DFT results

Sn(NMe2)4 adsorbed on Ir(111), with a quarter layer of O in fcc hollows (2×2), adsorbed as the whole molecule, 0.98 per square nanometre | r2SCAN+rVV10 (remark: partly dissociated, with a bond stretched by over 18%) | adsorbate charge state from Bader charge analysis (net charge, electron gain negative) 0.37 e | work function change upon adsorption -1.39 eV
the gas-phase dissociative ionization e⁻ + InCl2(NEt2) → InCl2 + NEt2⁺ (rearranged) + 2 e⁻ | PBE0-D3(BJ)//ωB97X-D3(BJ) (remark: not checked against measurements) | thermochemical threshold at 0 K 7.38 eV
N on O's site in amorphous In-Ga oxide (In:Ga = 1:1), at an O site originally bonded to Ga at 2.02 Å, In at 2.09 Å, In at 2.17 Å, In at 2.33 Å, Fermi level at the conduction band minimum, against ½N2 and ½O2 | r²SCAN (remark: a learned potential made the glass; not checked against measurements, and a related check on crystals missed; one site in one model) | formation energy in charge state +1 5.95 eV | formation energy in charge state -1 3.35 eV
free pair of neutral germanium and cesium atoms, energetically lowest electronic state obtained | scalar-relativistic r2SCAN | energy gap between the two lowest electronic configurations found at 0.3 Å 0.33 eV | energy gap between the two lowest electronic configurations found at 0.35 Å 1 eV | energy gap between the two lowest electronic configurations found at 0.4 Å 0.42 eV | energy gap between the two lowest electronic configurations found at 0.45 Å 0.98 eV | energy gap between the two lowest electronic configurations found at 0.5 Å 0.06 eV | energy gap between the two lowest electronic configurations found at 0.6 Å 0.62 eV